crystal & case & method & remark & result \\
\hline
clean AlSb(110) surface & neutral Si atom on Al's site, 1.61 nm² cell & RPBE//r2SCAN+rVV10 & r2SCAN+rVV10 missed its lab check; its electronic state is in doubt & E$_{seg}$ (layer 6 → layer 2), negative if favorable -0.32 eV \\
AlN(000$\bar{1}$) covered with H & neutral Sc atom on Al's site, H on three top atoms in four, 1.00 nm² cell & rev-vdW-DF2//r2SCAN+rVV10 & r2SCAN+rVV10 missed its lab check & segregation energy from the sixth atomic layer to the second atomic layer (negative if favourable) 0.03 eV; segregation energy from the sixth atomic layer to the fourth atomic layer (negative if favourable) -0.19 eV \\